Calculated properties

Task: estimate the r2SCAN+SOC result for trigonal YCuAl [P31m, trigonal].
Answer: D(E) averaged from about 0.4 eV below to about 0.4 eV above E_F 0.534 states/eV per atom

Q: What does HSE06 give for tetragonal Y₅SnS₄ [I4/m, tetragonal]?
A: The D(E) averaged from about 0.4 eV below to about 0.4 eV above E_F is 0.340 states/eV per atom.

Task: estimate the r²SCAN result for the Al_In defect in tetragonal Ca₂IrInN [P4/mmm, tetragonal] (substituted fraction x = 1/6).
Answer: D(E) averaged from about 0.4 eV below to about 0.4 eV above E_F 0.429 states/eV per atom

Task: estimate the HSE06 result for orthorhombic TaNbPd₁₀Ag₄ [Cmmm, orthorhombic].
Answer: D(E) averaged from about 0.4 eV below to about 0.4 eV above E_F 0.331 states/eV per atom and energy of mixing ΔE_mix (reference states: NbPd₅Ag₂ and TaPd₅Ag₂, both in space group I4/mmm) 0.095 meV/atom

Q: What does HSE12s give for the Cd_Al defect in 211 MAX phase Nb₂AlC (12.5% Cd substitution)?
A: The D(E) averaged from about 0.4 eV below to about 0.4 eV above E_F is 0.320 states/eV per atom.

Task: estimate the HSE06 result for the V_La× defect in tetragonal LaRuIn₅ [P4/mmm, tetragonal] (28-atom host supercell).
Answer: D(E) averaged from about 0.4 eV below to about 0.4 eV above E_F 0.437 states/eV per atom

Task: estimate the HSE12 result for Cu substituting for Pd (8-fold site) in BaPd5 [P6/mmm] (1 in 30).
Answer: D(E) averaged from about 0.4 eV below to about 0.4 eV above E_F 0.498 states/eV per atom

Q: What does PBEsol give for Ni5Si [Pmmn]?
A: The D(E) averaged from about 0.4 eV below to about 0.4 eV above E_F is 1.253 states/eV per atom and the highest spin magnetic moment among all atomic sites is 0.001 μB.

Q: What does r2SCAN+rVV10 give for Ni substituting for Pd (next to 4 Hf and 8 Pd) in HfPd6Al [P4/mmm] (1 in 24)?
A: The D(E) averaged from about 0.4 eV below to about 0.4 eV above E_F is 0.443 states/eV per atom.

Q: What does LDA give for tetragonal ScZr₄TiSi₄ [P4/m, tetragonal]?
A: The D(E) averaged from about 0.4 eV below to about 0.4 eV above E_F is 0.840 states/eV per atom.

Q: What does vdW-DF3-opt2 give for Cd3HgAs8 [C222]?
A: The D(E) averaged from about 0.4 eV below to about 0.4 eV above E_F is 0.107 states/eV per atom.

Task: estimate the r²SCAN result for the V_W× defect in tetragonal WRu₄Al₃ [I4/mmm, tetragonal] (32-atom host supercell).
Answer: D(E) averaged from about 0.4 eV below to about 0.4 eV above E_F 0.615 states/eV per atom

Task: estimate the r²SCAN result for the As_Ge defect in L12 Fe₃Ge (substituted fraction x = 1/8).
Answer: D(E) averaged from about 0.4 eV below to about 0.4 eV above E_F 0.447 states/eV per atom, spin polarization near E_F -7.73 % and highest spin magnetic moment among all atomic sites 2.767 μB

Task: estimate the N12 result for the Oᵢ× defect in trigonal Pd₂CuAl₃ [P3̄m1, trigonal] (36-atom host supercell).
Answer: D(E) averaged from about 0.4 eV below to about 0.4 eV above E_F 0.238 states/eV per atom

Q: What does TM give for the Pd_Ni defect in hexagonal ZrNiAuAl [P6̄m2, hexagonal] (substituted fraction x = 1/8)?
A: The D(E) averaged from about 0.4 eV below to about 0.4 eV above E_F is 0.489 states/eV per atom.

Q: What does r2SCAN+rVV10 give for a neutral Hf-on-Fe antisite (16-fold site) in HfFe5 [F-43m] (24-atom cell)?
A: The D(E) averaged from about 0.4 eV below to about 0.4 eV above E_F is 0.426 states/eV per atom, the spin polarization near E_F is -14.64 %, the total magnetization of the cell is 42.26 μB and the highest spin magnetic moment among all atomic sites is 3.038 μB.